DFT results

At the r2SCAN+rVV10 level, an F atom (bonded to 3 Ru of the surface; one of 2 alike) of reacted XeF2 (split into Xe (on Ru) and 2 × F (on Ru)) on adsorbate-free Ru(0001) (coverage 0.99 per nm²) (remark: other products may be lower) shows a shortest bond length F-Ru (to the surface) of 2.24 Å, a longest bond length F-Ru (to the surface) of 2.28 Å and a height above the adsorbate-free surface's top heavy atom of 1.6 Å.